Calculated properties

Task: estimate the r2SCAN+rVV10 with HSE06 band edges result for a Cd(0001) coating on La₂SiO₅(1̄01).
Answer: n-SBH 2.58 eV

Q: What does r2SCAN with HSE06 band edges give for AuPb2 on GaN(0001) (remark: this method failed its lab check)?
A: The n-SBH is 0.60 eV and the p-SBH is 2.55 eV.

Task: estimate the r2SCAN with HSE06 band edges result for Y5Si3 on Si(001), with segregated Li (remark: this method failed its lab check).
Answer: n-SBH 0.26 eV and p-SBH 0.86 eV

Q: What does r2SCAN with HSE06 band edges give for the 4H-SiC(0001)/ScSb interface (remark: this method failed its lab check)?
A: The n-SBH is 1.24 eV and the p-SBH is 1.90 eV.

Task: estimate the r2SCAN with HSE06 band edges result for the 6H-SiC(0001)/ScP interface (remark: this method failed its lab check).
Answer: n-SBH 1.18 eV and p-SBH 1.73 eV

Q: What does r2SCAN with HSE06 band edges give for TiSi on Si(110), with segregated Bi (remark: this method failed its lab check)?
A: The n-SBH is 0.37 eV and the p-SBH is 0.75 eV.

Task: estimate the r2SCAN+rVV10 with HSE06 band edges result for a Pt(001) coating on TeO₂(101).
Answer: n-SBH 2.12 eV

Task: estimate the r2SCAN with HSE06 band edges result for the O-terminated diamond(100)/ScRh interface (remark: this method failed its lab check).
Answer: n-SBH 3.75 eV and p-SBH 1.54 eV